{"formula": "clean Si(001)-(2×1)", "case": "reaction NH3(g) → NH2* + H* (dissociative adsorption) at neighbouring atoms of two dimers in one row (bare Ge and bare Ge), lateral cell area of 2.36 nm²", "xc": "rev-vdW-DF2//r²SCAN+rVV10", "remark": "not checked against measurements; a state with two lone dangling bonds may have a lower, spin-polarized form", "E(product) − E(separated reactants) [eV]": -0.48}
{"formula": "dissociation of adsorbed CH3NHCHCH2 into adsorbed CH3NHCCH2 and H on Ru(0001)", "xc": "RPBE//rev-vdW-DF2", "remark": "not checked against measurements", "reaction energy at infinite separation of the adsorbed species [eV]": -0.28}
{"formula": "bare W(110) slab", "case": "reaction Ta(NMe2)5 → Ta(NMe2)4* + NMe2* (Ta(NMe2)5 = pentakis(dimethylamido)tantalum) at a full inhibitor layer of aniline (bound by aniline → C6H6N* + ½ H2; 2.0 per nm²), less one molecule per cell,, slab cell with a surface area of 1.48 nm²", "xc": "optB88-vdW//r²SCAN+rVV10", "remark": "not checked against measurements; a product has no bond to the surface, and might desorb", "ΔEr for forming the adsorbed products from the non-interacting reactants [eV]": -1.23}
{"formula": "the reaction RhCl(CO)2* + Al* → Rh(CO)2* + AlCl* on Rh(211)", "xc": "rev-vdW-DF2", "remark": "this method puts whole depositions too far uphill", "reaction energy at infinite separation of the adsorbed species [eV]": -0.45}
{"formula": "Mo(110) with 0.9×10¹⁴ I/cm² on its terrace", "case": "etch step *MoI + *I → MoI2(g) (the Mo is an adatom, and takes I from the terrace), A = 1.12 nm² per surface cell", "xc": "r²SCAN+rVV10", "remark": "not checked against measurements; the open-shell product is less sure", "net reaction energy after product desorption [eV]": 6.81, "ΔE_des of the gaseous product [eV]": 6.68}
{"formula": "clean Si0.5Ge0.5(001)-2×1, strained to the lattice of Si (−2.0%)", "case": "reaction B (adatom) + Si (top layer) → B (top layer) + Si (adatom) (an adatom's exchange into the top layer), 2.36 nm² cell", "xc": "rev-vdW-DF2//r²SCAN+rVV10", "remark": "not checked against measurements; one random arrangement of the alloy", "reaction energy ΔE [eV]": -0.55, "ΔE_rxn, product at the best site found [eV]": -0.67}
{"formula": "the reaction (EtCp)* → cyclo[C(CHCH3)CHCHCHCH]* + H* on Si-terminated IrSi(011) (axes b < a < c)", "xc": "r²SCAN+rVV10//rev-vdW-DF2", "remark": "not checked against measurements", "reaction energy at infinite separation of the adsorbed species [eV]": -0.27}
{"formula": "WF2(a) → WF(a) + F(a) on the Si-terminated (112) face of the tetragonal polymorph of WSi2", "xc": "RPBE//rev-vdW-DF2", "remark": "this method puts whole depositions too far uphill", "reaction energy at infinite separation of the adsorbed species [eV]": -1.38}
{"formula": "amorphous Al2O3 with 7.2 OH per nm²", "case": "reaction [C4H10O3Si]H* + MoO2Cl2 → [C4H10O3Si]MoO2Cl* + HCl at a full inhibitor layer of butyltrihydroxysilane (bound by Si(nBu)(OH)3 + OH* → SiC4H11O3* + H2O; 3.6 per nm²), less one molecule per cell,, 1.11 nm² cell", "xc": "HSE06-D3(BJ)//r²SCAN+rVV10", "remark": "not checked against measurements; one patch of a glass that a learned potential made; the reference layer relaxed to a lower form; the separated products may be too high; the slab has a lower form", "energy of the separated products relative to the separated reactants [eV]": -0.05}
{"formula": "α-cristobalite SiO2(101) surface with 4.9 single silanol groups/nm²", "case": "reaction O-SiH2(NEt2)* + H → O-SiH2(NEtCHMe)* + H2 (hydrogen abstraction by a radical; following O-H* + SiH2(NEt2)2 → O-SiH2(NEt2)* + HNEt2; the grafted Si is bonded to one O of the surface), lateral cell size 1.63 nm²", "xc": "HSE06-D3(BJ)//r²SCAN+rVV10 with a ωB97M-V cluster correction", "remark": "not checked against measurements", "energy of the separated products relative to the separated reactants [eV]": -0.38, "energy of the adsorbed products relative to the separated reactants, prior to desorption [eV]": -0.43, "volatile by-product desorption energy [eV]": 0.05}
{"formula": "reaction MoH(Cp)* → Mo(Cp)* + H* on Si-terminated hexagonal MoSi2(10-11)", "xc": "r²SCAN+rVV10//rev-vdW-DF2", "remark": "this method puts whole depositions too far uphill", "reaction energy at infinite separation of the adsorbed species [eV]": -0.06}
{"formula": "reaction AlCpCl* → Al(Cp)* + Cl* on Al-terminated RuAl(100)", "xc": "RPBE//rev-vdW-DF2", "remark": "this method puts whole depositions too far uphill", "reaction energy at infinite separation of the adsorbed species [eV]": -0.06}